Calculated properties

Within HSE06, Ba3Al2O6 (I4/mmm) is found to have a theoretical smallest direct gap of 3.071 eV and a median energy of the optical transitions of 11.39 eV.
Within GAM, Al$_{6}$C$_{3}$N$_{2}$ (R-3m, no. 166) (+1% strain applied along the [1-100] axis) is found to have an energy relative to the unstrained cell of 0.622 meV/atom and a uniaxial stress, positive in tension of 2.000 GPa.
Within sX-LDA, SnZrNi$_{2}$O$_{6}$ (R3, no. 146) (FM spin arrangement) is found to have a hole mass (harmonic mean over directions) of 2.325 m_e and a largest spin moment on one atom of 1.812 μB.
GaIn$_{4}$Sb$_{5}$ (I-4, no. 82) was studied in CHGNet 0.3.0+D3(BJ) (machine-learned potential), where its volume equals 33.8 Å³ per atom.